Simulation summary

NbTi3Si4 (space group Pmmm) ((001)-plane biaxial strain: +0.5%) was studied in PET-OMat-S (machine-learned potential), where its mean atomic volume equals 15.1 Å^3/atom.